Relaxed structures from a DFT study of AlCl2I adsorbed on Al/Cu-terminated θ-CuAl2(101)

They can include metastable forms and reference structures, such as a clean host or a free molecule. Learned potentials proposed many of the starting structures, and made any amorphous part.

A slab (Al49Cl2Cu24I), relaxed in rev-vdW-DF2 with the first 30 atoms held:
76
Lattice="12.0884 0 0 -3.0221 11.6434 0 0 0 22.5" pbc="T T F"
Al 3.979 2.763 6
Al 10.023 2.763 6
Al 0.957 6.644 6
Al 7.001 6.644 6
Al -2.065 10.525 6
Al 3.979 10.525 6
Cu 0 1.254 6.348
Cu 6.044 1.254 6.348
Cu 3.022 5.135 6.348
Cu 9.066 5.135 6.348
Cu 0 9.016 6.348
Cu 6.044 9.016 6.348
Al 0.957 3.626 6.696
Al 7.001 3.626 6.696
Al 3.979 7.507 6.696
Al 10.023 7.507 6.696
Al 0.957 11.388 6.696
Al 7.001 11.388 6.696
Al 2.065 1.235 7.896
Al 8.11 1.235 7.896
Al -0.957 5.116 7.896
Al 5.088 5.116 7.896
Al 2.065 8.997 7.896
Al 8.11 8.997 7.896
Cu 3.022 3.607 8.244
Cu 9.066 3.607 8.244
Cu 0 7.488 8.244
Cu 6.044 7.488 8.244
Cu 3.022 11.369 8.244
Cu 9.066 11.369 8.244
Al 5.073 2.086 8.593
Al 11.126 2.105 8.575
Al 2.041 5.961 8.585
Al 8.09 5.962 8.576
Al -0.996 9.829 8.597
Al 5.061 9.839 8.579
Al 7.018 3.583 9.744
Al 3.993 7.429 9.738
Al 10.043 7.428 9.733
Al 0.934 11.334 9.72
Al 6.992 11.37 9.703
Al 0.978 3.567 9.765
Cu 3.017 2.045 10.144
Cu 9.051 2.064 10.124
Cu -0.006 5.92 10.149
Cu 6.034 5.909 10.158
Cu 2.982 9.816 10.161
Cu 9.044 9.826 10.198
Al 0.982 0.503 10.508
Al 6.99 0.523 10.461
Al 3.994 4.365 10.51
Al 10.035 4.375 10.514
Al 7.036 8.207 10.511
Al 0.953 8.269 10.535
Al 5.049 9.763 11.514
Al 11.095 1.995 11.634
Al 5.023 1.983 11.693
Al 2.02 5.866 11.66
Al 8.077 5.854 11.663
Al -0.945 9.779 11.672
Cu 3.045 0.427 12.032
Cu 9.089 0.459 11.954
Cu 0.028 4.295 12.036
Cu 6.074 4.283 12.044
Cu 3.05 8.173 11.988
Cu 9.135 8.158 11.979
Al 7.699 2.481 12.333
Al 7.64 10.263 12.313
Al 1.67 2.508 12.36
Al -1.34 6.377 12.358
Al 4.669 6.368 12.351
Al 1.845 10.482 12.361
Al 8.858 0.191 14.274
Cl 7.385 10.058 14.637
I 3.482 10.726 14.892
Cl 9.345 1.568 15.822

A slab (Al49Cl2Cu24I), relaxed in rev-vdW-DF2 with the first 30 atoms held:
76
Lattice="12.0884 0 0 -3.0221 11.6434 0 0 0 22.5" pbc="T T F"
Al 3.979 2.763 6
Al 10.023 2.763 6
Al 0.957 6.644 6
Al 7.001 6.644 6
Al -2.065 10.525 6
Al 3.979 10.525 6
Cu 0 1.254 6.348
Cu 6.044 1.254 6.348
Cu 3.022 5.135 6.348
Cu 9.066 5.135 6.348
Cu 0 9.016 6.348
Cu 6.044 9.016 6.348
Al 0.957 3.626 6.696
Al 7.001 3.626 6.696
Al 3.979 7.507 6.696
Al 10.023 7.507 6.696
Al 0.957 11.388 6.696
Al 7.001 11.388 6.696
Al 2.065 1.235 7.896
Al 8.11 1.235 7.896
Al -0.957 5.116 7.896
Al 5.088 5.116 7.896
Al 2.065 8.997 7.896
Al 8.11 8.997 7.896
Cu 3.022 3.607 8.244
Cu 9.066 3.607 8.244
Cu 0 7.488 8.244
Cu 6.044 7.488 8.244
Cu 3.022 11.369 8.244
Cu 9.066 11.369 8.244
Al 5.062 2.077 8.58
Al 11.092 2.067 8.598
Al 2.051 5.966 8.593
Al 8.104 5.986 8.575
Al -0.981 9.841 8.585
Al 5.068 9.843 8.576
Al 0.934 3.572 9.721
Al 6.992 3.607 9.704
Al 3.994 7.464 9.742
Al 0.971 11.309 9.738
Al 7.021 11.31 9.733
Al 10.044 7.448 9.766
Cu -0.006 5.926 10.144
Cu 6.028 5.945 10.122
Cu 9.06 9.8 10.149
Cu 2.981 2.054 10.161
Cu 9.043 2.064 10.2
Cu 3.012 9.79 10.158
Al 7.035 0.444 10.512
Al 0.952 0.506 10.536
Al 3.967 4.403 10.462
Al 10.049 4.383 10.508
Al 0.972 8.246 10.51
Al 7.013 8.255 10.514
Al 5.046 1.999 11.515
Al 8.072 5.873 11.635
Al 11.142 2.016 11.672
Al 2 5.864 11.693
Al -1.003 9.745 11.661
Al 5.055 9.733 11.664
Cu 3.048 0.408 11.986
Cu 9.134 0.395 11.979
Cu 0.023 4.308 12.033
Cu 6.065 4.34 11.952
Cu 3.052 8.164 12.043
Cu 9.093 8.174 12.037
Al 7.635 2.497 12.314
Al 4.678 6.363 12.329
Al 1.648 10.249 12.35
Al 1.844 2.719 12.361
Al -1.354 6.387 12.36
Al 7.725 10.257 12.358
Al 5.826 4.076 14.271
Cl 7.379 2.297 14.635
I 3.473 2.964 14.891
Cl 6.318 5.446 15.825

A slab (Al49Cl2Cu24I), relaxed in rev-vdW-DF2 with the first 30 atoms held:
76
Lattice="12.0884 0 0 -3.0221 11.6434 0 0 0 22.5" pbc="T T F"
Al 3.979 2.763 6
Al 10.023 2.763 6
Al 0.957 6.644 6
Al 7.001 6.644 6
Al -2.065 10.525 6
Al 3.979 10.525 6
Cu 0 1.254 6.348
Cu 6.044 1.254 6.348
Cu 3.022 5.135 6.348
Cu 9.066 5.135 6.348
Cu 0 9.016 6.348
Cu 6.044 9.016 6.348
Al 0.957 3.626 6.696
Al 7.001 3.626 6.696
Al 3.979 7.507 6.696
Al 10.023 7.507 6.696
Al 0.957 11.388 6.696
Al 7.001 11.388 6.696
Al 2.065 1.235 7.896
Al 8.11 1.235 7.896
Al -0.957 5.116 7.896
Al 5.088 5.116 7.896
Al 2.065 8.997 7.896
Al 8.11 8.997 7.896
Cu 3.022 3.607 8.244
Cu 9.066 3.607 8.244
Cu 0 7.488 8.244
Cu 6.044 7.488 8.244
Cu 3.022 11.369 8.244
Cu 9.066 11.369 8.244
Al 5.068 2.08 8.576
Al 11.108 2.079 8.585
Al 8.071 5.947 8.598
Al 2.039 5.958 8.578
Al -0.971 9.848 8.592
Al 5.082 9.867 8.575
Al 0.971 3.547 9.738
Al 7.021 3.547 9.734
Al 3.97 7.488 9.703
Al 9.999 7.455 9.719
Al 0.973 11.345 9.744
Al 7.023 11.33 9.765
Cu 9.061 2.038 10.149
Cu 3.006 9.826 10.124
Cu 9.061 9.808 10.145
Cu 3.011 2.027 10.158
Cu -0.041 5.936 10.161
Cu 6.022 5.945 10.198
Al 0.971 0.484 10.511
Al 7.013 0.494 10.514
Al 4.016 4.324 10.509
Al 10.019 4.388 10.536
Al 0.946 8.286 10.461
Al 7.028 8.265 10.507
Al 2.028 5.88 11.507
Al 5.052 9.756 11.633
Al 5.055 1.972 11.664
Al 11.086 1.985 11.661
Al 8.121 5.899 11.673
Al -1.022 9.744 11.695
Cu 3.052 0.401 12.043
Cu 9.095 0.414 12.036
Cu 0.03 4.293 11.986
Cu 6.113 4.278 11.98
Cu 3.046 8.221 11.954
Cu 9.089 8.19 12.031
Al 4.616 6.376 12.316
Al 1.656 10.243 12.332
Al 1.647 2.486 12.352
Al 7.726 2.496 12.358
Al -1.17 6.612 12.359
Al 7.714 10.27 12.36
Al 2.806 7.948 14.271
Cl 4.335 6.16 14.639
I 0.439 6.842 14.881
Cl 3.29 9.314 15.829

A slab (Al49Cl2Cu24I), relaxed in rev-vdW-DF2 with the first 30 atoms held:
76
Lattice="12.0884 0 0 -3.0221 11.6434 0 0 0 22.5" pbc="T T F"
Al 3.979 2.763 6
Al 10.023 2.763 6
Al 0.957 6.644 6
Al 7.001 6.644 6
Al -2.065 10.525 6
Al 3.979 10.525 6
Cu 0 1.254 6.348
Cu 6.044 1.254 6.348
Cu 3.022 5.135 6.348
Cu 9.066 5.135 6.348
Cu 0 9.016 6.348
Cu 6.044 9.016 6.348
Al 0.957 3.626 6.696
Al 7.001 3.626 6.696
Al 3.979 7.507 6.696
Al 10.023 7.507 6.696
Al 0.957 11.388 6.696
Al 7.001 11.388 6.696
Al 2.065 1.235 7.896
Al 8.11 1.235 7.896
Al -0.957 5.116 7.896
Al 5.088 5.116 7.896
Al 2.065 8.997 7.896
Al 8.11 8.997 7.896
Cu 3.022 3.607 8.244
Cu 9.066 3.607 8.244
Cu 0 7.488 8.244
Cu 6.044 7.488 8.244
Cu 3.022 11.369 8.244
Cu 9.066 11.369 8.244
Al 5.068 2.08 8.576
Al 11.108 2.08 8.585
Al 8.071 5.948 8.598
Al 2.039 5.958 8.579
Al -0.971 9.848 8.593
Al 5.082 9.867 8.575
Al 0.971 3.548 9.739
Al 7.021 3.547 9.733
Al 3.97 7.489 9.703
Al 10.001 7.453 9.72
Al 0.973 11.345 9.743
Al 7.023 11.33 9.765
Cu 9.061 2.038 10.149
Cu 3.006 9.826 10.124
Cu 9.061 9.807 10.145
Cu 3.011 2.028 10.158
Cu -0.04 5.935 10.16
Cu 6.022 5.945 10.198
Al 0.971 0.484 10.511
Al 7.013 0.494 10.514
Al 4.014 4.325 10.51
Al 10.02 4.387 10.535
Al 0.946 8.285 10.461
Al 7.027 8.265 10.508
Al 2.027 5.881 11.514
Al 5.052 9.757 11.633
Al 5.054 1.972 11.664
Al 11.086 1.985 11.661
Al 8.12 5.897 11.671
Al -1.021 9.745 11.694
Cu 3.052 0.402 12.043
Cu 9.094 0.414 12.036
Cu 0.028 4.293 11.989
Cu 6.112 4.276 11.979
Cu 3.045 8.222 11.954
Cu 9.089 8.188 12.031
Al 4.618 6.38 12.312
Al 1.656 10.244 12.331
Al 1.647 2.487 12.351
Al 7.725 2.496 12.358
Al -1.177 6.6 12.361
Al 7.714 10.269 12.36
Al 2.818 7.959 14.275
Cl 4.366 6.179 14.636
I 0.462 6.854 14.893
Cl 3.317 9.332 15.823

A slab (Al49Cl2Cu24I), relaxed in rev-vdW-DF2 with the first 30 atoms held:
76
Lattice="12.0884 0 0 -3.0221 11.6434 0 0 0 22.5" pbc="T T F"
Al 3.979 2.763 6
Al 10.023 2.763 6
Al 0.957 6.644 6
Al 7.001 6.644 6
Al -2.065 10.525 6
Al 3.979 10.525 6
Cu 0 1.254 6.348
Cu 6.044 1.254 6.348
Cu 3.022 5.135 6.348
Cu 9.066 5.135 6.348
Cu 0 9.016 6.348
Cu 6.044 9.016 6.348
Al 0.957 3.626 6.696
Al 7.001 3.626 6.696
Al 3.979 7.507 6.696
Al 10.023 7.507 6.696
Al 0.957 11.388 6.696
Al 7.001 11.388 6.696
Al 2.065 1.235 7.896
Al 8.11 1.235 7.896
Al -0.957 5.116 7.896
Al 5.088 5.116 7.896
Al 2.065 8.997 7.896
Al 8.11 8.997 7.896
Cu 3.022 3.607 8.244
Cu 9.066 3.607 8.244
Cu 0 7.488 8.244
Cu 6.044 7.488 8.244
Cu 3.022 11.369 8.244
Cu 9.066 11.369 8.244
Al 5.082 2.07 8.593
Al 11.103 2.079 8.573
Al 2.045 5.971 8.59
Al 8.107 5.967 8.616
Al 5.067 9.839 8.587
Al -0.967 9.854 8.589
Al 0.95 3.575 9.74
Al 6.985 3.59 9.713
Al 10.044 7.477 9.747
Al 7.017 11.321 9.73
Al 3.99 7.451 9.762
Al 0.977 11.319 9.77
Cu 3.035 2.041 10.131
Cu 6.028 5.938 10.142
Cu 9.053 9.805 10.141
Cu 9.04 2.062 10.176
Cu -0.025 5.941 10.165
Cu 3.016 9.809 10.151
Al 1.014 0.46 10.5
Al 7.002 0.515 10.543
Al 3.991 4.385 10.502
Al 10.008 4.4 10.492
Al 0.963 8.269 10.516
Al 7.003 8.269 10.498
Al 11.136 1.974 11.538
Al 2.022 5.877 11.645
Al 5.088 2.03 11.689
Al 8.044 5.886 11.693
Al -1.004 9.754 11.673
Al 5.04 9.753 11.668
Cu 3.069 0.442 12.04
Cu 9.109 0.412 11.986
Cu 0.011 4.295 11.996
Cu 6.045 4.33 12.016
Cu 3.04 8.185 12.038
Cu 9.088 8.182 12.003
Al 1.732 2.566 12.3
Al 7.871 2.763 12.321
Al 7.713 10.265 12.348
Al -1.368 6.398 12.406
Al 4.689 6.405 12.364
Al 1.668 10.278 12.359
Al -0.558 4.191 14.281
I 9.179 2.936 14.839
Cl -1.074 6.377 14.816
Cl 0.743 3.472 15.809
